Q: What does r²SCAN give for YAuZn intermetallic [P-62m, hexagonal]?
A: The lowest plasmon is 6.79 eV and the width of hyperbolic range is 0.00 eV.

Task: estimate the r2SCAN+SOC result for FeNa₂H₂F₈ [C2/m, monoclinic].
Answer: magnetic anisotropy constant 1.15 MJ/m³, magnetic anisotropy energy 1.0 meV per magnetic atom, magnetic anisotropy field 8.7 T, magnetic hardness parameter 3.63 and bound on the energy product 22 kJ/m³

Task: estimate the r²SCAN result for Mn₅Ga₂Al intermetallic [I4/mmm, tetragonal].
Answer: elastic constant (C12) 21.5 GPa

Task: estimate the r²SCAN result for Sr₂CuGa₃Al₄ intermetallic [P-4m2, tetragonal].
Answer: elastic constant (C12) 35.1 GPa and elastic constant (C44) 19.7 GPa

Q: What does r2SCAN+U give for the bismuth magnesium manganese oxide Bi₂MgMnO₆ [R3, rhombohedral]?
A: The rms displacement along one axis at 298 K (Bi) is 0.079 Å, the rms displacement along one axis at 298 K (Mg) is 0.073 Å, the rms displacement along one axis at 298 K (Mn) is 0.059 Å and the rms displacement along one axis at 298 K (O) is 0.083 Å.

Q: What does r2SCAN+SOC give for rhombohedral Co₇La₂?
A: The magnetic anisotropy field is 1.9 T.

Task: estimate the r2SCAN+SOC result for the cobalt manganese nitride CoMn₂N₂ [I4/mmm, tetragonal].
Answer: orbital moments (spins along c, Mn) -0.004 μB, orbital moments (spins along c, N) -0.006 μB and orbital moments (spins along a, Mn) 0.001 μB

Task: estimate the r2SCAN+rVV10 result for BaSr₂Ga₂ intermetallic [Cmc2₁, orthorhombic].
Answer: states at the Fermi level 0.55 per eV per atom

Task: estimate the r2SCAN with HSE06 band edges result for a substitutional Cl impurity at the O site in ordered Ba₀.₂₅Sr₀.₇₅O [Cmmm, orthorhombic] (site 4i at 0 0.26 0, in the growth that favours it most) (remark: further charges may be stable).
Answer: formation energy with Fermi level in mid gap -0.03 eV

Task: estimate the r2SCAN+SOC result for Fe5Ga3Ge2 [Cmcm].
Answer: magnetic anisotropy constant 0.20 MJ/m³ and magnetic anisotropy energy 0.035 meV per magnetic atom

Q: What does r²SCAN give for Dy₂ZnS₂O₁₄Te₂ [P-1, triclinic] (at 300 K)?
A: The lattice thermal conductivity within one 100 nm grain (a) is 2.1 W/(m K), the lattice thermal conductivity within one 100 nm grain (b) is 1.4 W/(m K) and the lattice thermal conductivity within one 100 nm grain (c) is 1.4 W/(m K).

Q: What does r²SCAN give for the lanthanum iron cobalt germanide LaFeCoGe₂ [I-4m2, tetragonal] (remark: With all its spins parallel, the crystal lies 50 meV per spin above this order in r2SCAN, which is far less than in the model. So its spins don't follow the model, and none of these values can be relied on)?
A: The Curie Weiss temperature is -482 K.